DFT results

Compound, Symmetry, System, Functional, Remark, Result, measured
Ag2Ta2O7, Fd-3m, -, r2SCAN, the magnetic order is undecided, magnetic moment per atom 0.2 Bohr magnetons per atom, -
Y3AsSe3, "Pm-3m, no. 221", Cl-for-Se substitution (Cl_Se), "derived from HSE06, and from a hydrogen-like model (on r²SCAN+rVV10's band mass), and from the study of a defect (r²SCAN+rVV10, against HSE06's band edges)", -, E_form of ionized Cl at the CBM -0.05 eV, -
Cs2Ir5O10, Amm2, -, r2SCAN, -, E_form -0.9 eV/atom, -
Ta3NbGeC3S, "C2/m, no. 12", -, r2SCAN, -, magnetic moment per atom 0.0 Bohr magnetons per atom, -
Ba4CaH4(CN2)3, "P4/mbm, no. 127", -, r2SCAN, -, V/N 17 Å3/atom, -
Sr15PtTi16O48, I4mm, -, r2SCAN, -, bulk modulus B 147 GPa, -
(001)-oriented Pd7Se4 surface, "P2_12_12, no. 18", -, r2SCAN, -, surface energy σ 0.8 J m⁻², -
BaCu2GeSe2S2, "P3_121, no. 152", -, an optimally tuned hybrid with spin-orbit coupling, -, calculated energy gap 2.5 eV, -
PtRuP8F24, "C2, no. 5", -, HSE06+D3, -, magnetic moment per atom 0.0 Bohr magnetons per atom, -
Sc23SnSe24S24, "P1, no. 1", -, r2SCAN, -, theoretical density 4.07 g cm⁻³; energy above the lowest-energy combination of other phases 81 meV per atom; cohesive energy (E_coh) 4.80 eV/atom, -
Ag2SiS3, "Cmc2_1, no. 36", -, r²SCAN+rVV10, -, theoretical density 4.51 g cm⁻³; energy above the lowest-energy combination of other phases 16 meV per atom; cohesive energy (E_coh) 3.85 eV/atom, "Ag2SiS3 (monoclinic, P21/c): density = 4.3988 g/cm³ (calculated from X-ray cell)"
(010)-oriented LaYSe3 surface, "Fddd, no. 70", -, r²SCAN+rVV10, -, surface energy σ 0.5 J m⁻², -